## hafnium titanium vanadium oxide HfTi₂VO₈ (space group No. 3), biaxial ε∥ = +0.8%, (010) plane
MACE-MPA-0 (machine-learned potential) results
elastic strain energy: 1.473 meV/atom
⟨σ∥⟩ (tension positive): 2.667 GPa

## zinc-blende InN, biaxial ε∥ = +3%, (111) plane
DFT (PBE) results
softest optical mode frequency at q = 0 (negative if unstable): 399.4 cm-1